DFT results

[r2SCAN] low-density non-crystalline InGaZnO4 (mass density 5.53 g/cm³), O atom (bonded to 3 In and 1 Zn; 3.21 Å from the defect) at an O vacancy with one H 3.2 Å away (charge -1; as H on metal; the missing O was bonded to 3 In and 1 Ga; the metals nearest to the vacant site are Zn at 1.4 Å, In at 1.8 Å, In at 2.3 Å, Ga at 3.0 Å and Ga at 3.5 Å) (remark: such values missed their lab check; a learned potential made the glass; metals trap two of the electrons, and in HSE06 such forms are almost never as stable as charge +1; includes a lasting rearrangement of the glass): quadrupole coupling C_Q of ¹⁷O = -1.77 MHz, field-gradient asymmetry η = 0.31
[r²SCAN with semicore states] amorphous In-Zn-O with In:Zn = 1:2, O atom (bonded to 2 In and 2 Zn at 1.97 to 2.20 Å), quenched structure 3, no defects (remark: such values missed their lab check; a learned potential made the glass): quadrupole coupling C_Q of ¹⁷O = 1.63 MHz
[HSE06 on r²SCAN geometries] amorphous In-Ga-Zn-O (In:Ga:Zn = 3:2:1), O atom (bonded to 2 Ga and 1 Zn; 3.88 Å from the defect) at an O vacancy with one H 2.9 Å away (charge -1; as H on metal; the missing O was bonded to 1 In, 1 Ga and 2 Zn; the metals nearest to the vacant site are Ga at 1.7 Å, In at 1.9 Å, Zn at 2.2 Å, Zn at 2.3 Å and In at 3.6 Å) (remark: such values missed their lab check; a learned potential made the glass; it may ionize in a larger cell; metals trap two of the electrons, and in HSE06 such forms are almost never as stable as charge +1): quadrupole coupling C_Q of ¹⁷O = 5.27 MHz
[LAK on r²SCAN geometries] amorphous In-Ga-Zn oxide (In:Ga:Zn = 2:1:3), O atom (bonded to 2 Ga and 1 Zn at 1.83 to 2.14 Å), defect-free, quenched sample 3 (remark: such values missed their lab check; a learned potential made the glass): quadrupole coupling C_Q of ¹⁷O = 3.12 MHz
[HSE06 on r²SCAN geometries] amorphous In-Ga-Zn-O (In:Ga:Zn = 1:1:2), O atom (bonded to 1 In, 1 Ga and 1 Zn; 3.25 Å from the defect) at an O vacancy holding two H (charge +2; as one H on metal and a hydroxyl; the missing O was bonded to 1 In, 1 Ga and 2 Zn; nearest metals Zn at 2.0 Å, Zn at 2.0 Å, In at 2.2 Å, Ga at 2.4 Å and Zn at 3.4 Å) (remark: such values missed their lab check; a learned potential made the glass): quadrupole coupling C_Q of ¹⁷O = 4.67 MHz
[HSE06 on r²SCAN geometries] amorphous In-Ga-Zn-O (In:Ga:Zn = 1:4:1), O atom (bonded to 1 In and 2 Ga; to 2 In and 2 Ga without the defect; 3.82 Å from the defect) at interstitial H (charge -1; as a hydroxyl; nearest metals Ga at 2.3 Å, Ga at 2.5 Å, Ga at 2.5 Å, Ga at 2.6 Å and Ga at 2.7 Å) (remark: such values missed their lab check; a learned potential made the glass; it may ionize in a larger cell; metals trap two of the electrons, and in HSE06 such forms are almost never as stable as charge +1): quadrupole coupling C_Q of ¹⁷O = 5.46 MHz
[LAK on r²SCAN geometries] amorphous In-Ga-Zn-O (In:Ga:Zn = 2:1:2), O atom (bonded to 2 In and 2 Zn; 3.42 Å from the defect) at an O vacancy holding two H (charge 0; as two H on metals; the missing O was bonded to 3 In and 1 Zn; nearest metals In at 2.0 Å, Zn at 2.1 Å, In at 2.2 Å, In at 2.3 Å and Zn at 3.6 Å) (remark: such values missed their lab check; a learned potential made the glass): quadrupole coupling C_Q of ¹⁷O = 2.18 MHz
[HSE06 on r²SCAN geometries] amorphous In-Ga-Zn-O (In:Ga:Zn = 1:1:4), O atom (bonded to 2 In and 2 Zn; 3.70 Å from the defect) at interstitial H (charge +1; as a hydroxyl; nearest metals Zn at 2.4 Å, Zn at 2.5 Å, Zn at 2.5 Å, Zn at 2.7 Å and In at 3.2 Å) (remark: such values missed their lab check; a learned potential made the glass): quadrupole coupling C_Q of ¹⁷O = -2.93 MHz
[r²SCAN with semicore states] amorphous In-Ga-Zn-O (In:Ga:Zn = 1:3:2), O atom (bonded to 1 Ga and 2 Zn at 1.82 to 1.99 Å) (the lower in coupling of 2 such), quenched structure 6, no defects (remark: such values missed their lab check; a learned potential made the glass): quadrupole coupling C_Q of ¹⁷O = 4.15 MHz
[r²SCAN with semicore states] In2O3 with an amorphous structure, O atom (bonded to 3 In at 2.10 to 2.11 Å), quenched structure 5, no defects (remark: such values missed their lab check; a learned potential made the glass): quadrupole coupling C_Q of ¹⁷O = 4.75 MHz
[LAK on r²SCAN geometries] amorphous In-Zn-O with In:Zn = 2:1, O atom (neighbours In at 2.16 Å (which has 5 O), In at 2.16 Å (6 O), In at 2.22 Å (5 O), In at 2.41 Å (6 O); 2.7 Å from the defect) at interstitial H (charge -1; as H on metal; nearest metals In at 1.9 Å, In at 1.9 Å, In at 2.5 Å, In at 3.1 Å and In at 3.4 Å) (remark: such values missed their lab check; a learned potential made the glass; the structure isn't a minimum in HSE06; usually not the lowest form at this charge; includes a lasting rearrangement of the glass): quadrupole coupling C_Q of ¹⁷O = 2.93 MHz, field-gradient asymmetry η = 0.56
[HSE06 on r²SCAN geometries] amorphous In-Ga-O with In:Ga = 1:5, O atom (bonded to 3 Ga; 2.79 Å from the defect) at interstitial H (charge -1; as a hydroxyl; nearest metals Ga at 2.6 Å, Ga at 2.6 Å, Ga at 2.7 Å, Ga at 2.8 Å and Ga at 3.0 Å) (remark: such values missed their lab check; a learned potential made the glass; metals trap two of the electrons, and in HSE06 such forms are almost never as stable as charge +1; includes a lasting rearrangement of the glass): quadrupole coupling C_Q of ¹⁷O = 6.21 MHz
[HSE06 on r²SCAN geometries] amorphous In-Zn oxide (In:Zn = 5:1), O atom (neighbours In at 2.10 Å (which has 6 O), In at 2.11 Å (5 O), In at 2.14 Å (6 O); 2.56 Å from the defect) at an O vacancy holding two H (charge 0; as two H on metals; the missing O was bonded to 3 In; nearest metals In at 2.0 Å, In at 2.3 Å, In at 2.5 Å, Zn at 2.9 Å and In at 3.4 Å) (remark: such values missed their lab check; a learned potential made the glass): quadrupole coupling C_Q of ¹⁷O = 4.57 MHz, field-gradient asymmetry η = 0.59
[LAK on r²SCAN geometries] amorphous In-Ga-Zn oxide (In:Ga:Zn = 5:1:6), O atom (bonded to 2 In, 1 Ga and 1 Zn; 3.50 Å from the defect) at two interstitial H from a split H2 (charge 0; as one H on metal and a hydroxyl; the metals nearest to either H are Zn at 1.7 Å, Zn at 1.8 Å, In at 2.7 Å, Zn at 2.7 Å and Zn at 2.7 Å) (remark: such values missed their lab check; a learned potential made the glass; the sign means little, as η is near 1): quadrupole coupling C_Q of ¹⁷O = 1.65 MHz
[HSE06 on r²SCAN geometries] amorphous In-Ga-Zn-O (In:Ga:Zn = 2:1:1), O atom (bonded to 2 In and 1 Ga; 3.34 Å from the defect) at an O vacancy (charge +2; the missing O was bonded to 1 In and 2 Ga; nearest metals Ga at 1.7 Å, Ga at 2.2 Å, In at 2.3 Å, Zn at 3.1 Å and In at 3.3 Å) (remark: such values missed their lab check; a learned potential made the glass; includes a lasting rearrangement of the glass): quadrupole coupling C_Q of ¹⁷O = 5.65 MHz
[HSE06 on r²SCAN geometries] amorphous Ga-Zn-O with Ga:Zn = 2:1, O atom (bonded to 2 Ga and 1 Zn; 2.92 Å from the defect) at an O vacancy (charge 0; the missing O was bonded to 3 Ga; nearest metals Ga at 1.4 Å, Ga at 1.5 Å, Ga at 2.8 Å, Ga at 3.4 Å and Ga at 3.6 Å) (remark: such values missed their lab check; a learned potential made the glass; includes a lasting rearrangement of the glass): quadrupole coupling C_Q of ¹⁷O = 5.96 MHz